{"compound": "orthorhombic Sr2GdMn3O7", "space_group": "Pmmm, #47", "method": "PBE+U", "magnetization M [μ_B/atom]": 1.54}